First-principles data

## a-SiO<sub>2</sub> with a surface OH coverage of 4.1 per nm², reaction O-[C3H9Si]* + Al(iBu)3 → O-Al(iBu)2* + [C3H9Si]iBu (Al(iBu)3 = triisobutylaluminium) at a full inhibitor layer of (dimethylamino)trimethylsilane (bound by SiMe3(NMe2) + H* → SiC3H9* + C2H7N; 2.8 per nm²), 1.45 nm² cell
rev-vdW-DF2//r²SCAN+rVV10 results
remark: not checked against measurements; from a constrained structure, not a true saddle; one patch of a glass that a learned potential made; the slab has a lower form
E<sub>TS</sub> relative to the separated reactants: 1.74 eV
activation barrier from the adsorbed state: 2.40 eV

## a-HfO<sub>2</sub> with a surface OH coverage of 6.7 per nm², reaction GaCl3 → GaCl2* + Cl* at a full inhibitor layer of aniline (bound by aniline + OH* → C6H6N* + H2O; 4.2 per nm²), 1.19 nm² cell, gas at 10 Pa
transition-state theory on optB88-vdW//r²SCAN+rVV10 results
remark: not checked against measurements; from a constrained structure, not a true saddle; one patch of a glass that a learned potential made; the constraint may raise the top; the product can fall back, so it assumes a further step that takes 1 s; with estimated vibrations
log10 of the net rate per site in s⁻¹ at 150 °C, ignoring competing reactions: -12.1
log10 of the net rate per site in s⁻¹ at 250 °C, ignoring competing reactions: -12.4
log10 of the net rate per site in s⁻¹ at 350 °C, ignoring competing reactions: -12.5

## clean ruthenium (0001) surface, bis(cyclopentadienyl)nickel adsorbed on a full inhibitor layer of (dimethylamino)trimethylsilane (bound by SiMe3(NMe2) → SiC5H14N* + ½ H2; 1.9 per nm²), less one molecule per cell,, 1.57 nm² cell
transition-state theory on optB88-vdW//r²SCAN+rVV10 results
remark: not checked against measurements; with estimated vibrations
E<sub>a</sub>(molecular desorption, 250 °C) in the Arrhenius rate law: 3.44 eV
common logarithm of k<sub>des</sub> in s⁻¹ for the molecularly adsorbed species leaving intact at 150 °C: -21.4
common logarithm of k<sub>des</sub> in s⁻¹ for the molecularly adsorbed species leaving intact at 250 °C: -13.6
common logarithm of k<sub>des</sub> in s⁻¹ for the molecularly adsorbed species leaving intact at 350 °C: -8.3

## clean tungsten (110) surface, reaction [C6H13F3NSi]* + Hf(NMe2)4 → NMe2* + [C6H13F3NSi]Hf(NMe2)3* (Hf(NMe2)4 = tetrakis(dimethylamido)hafnium) at a full inhibitor layer of (dimethylamino)dimethyl(3,3,3-trifluoropropyl)silane (bound by SiMe2(C2H4CF3)(NMe2) → SiC6H13NF3* + CH3*; 1.3 per nm²), 1.48 nm² cell
optB88-vdW//r²SCAN+rVV10 results
remark: not checked against measurements; an unconfirmed saddle; the reference layer relaxed to a lower form
E<sub>TS</sub> relative to the separated reactants: 1.32 eV
activation barrier from the adsorbed state: 2.70 eV

## bare TiN(100) surface, reaction Ru(EtCp)(NC4H4) → C11H12NRu* + H* (by C-H scission, on the surface's metal atoms; Ru(EtCp)(NC4H4) = (ethylcyclopentadienyl)(pyrrolyl)ruthenium) at a full inhibitor layer of aniline (bound by aniline → C6H6N* + ½ H2; 4.5 per nm²), 1.78 nm² cell, gas at 10 Pa
transition-state theory on optB88-vdW//r²SCAN+rVV10 results
remark: not checked against measurements; from a constrained structure, not a true saddle; its electronic state is in doubt; the inhibitors move aside, over an unknown barrier; with estimated vibrations
Arrhenius activation energy at 250 °C, relative to the adsorbed state: 4.63 eV
log10 k<sub>fwd</sub> (k<sub>fwd</sub> in s⁻¹, adsorbed reactant) at 250 °C: -31.5

## clean copper (111) surface, reaction HfCp(NMe2)3 → C11H22HfN3* + H* (by C-H scission; HfCp(NMe2)3 = (cyclopentadienyl)tris(dimethylamido)hafnium) at a full inhibitor layer of butyltrihydroxysilane (bound by Si(nBu)(OH)3 → SiC4H11O3* + ½ H2; 5.4 per nm²), less one molecule per cell,, 1.48 nm² cell, gas at 10 Pa
transition-state theory on r²SCAN+rVV10 results
remark: not checked against measurements; a surface atom is drawn up, over an unknown barrier; from a constrained structure, not a true saddle; the final products' energy is unknown; the inhibitors move aside, over an unknown barrier; the reference layer relaxed to a lower form; with estimated vibrations
log10 of the net rate per site in s⁻¹ at 150 °C, ignoring competing reactions: -41.9
log10 of the net rate per site in s⁻¹ at 250 °C, ignoring competing reactions: -34.4
log10 of the net rate per site in s⁻¹ at 350 °C, ignoring competing reactions: -29.3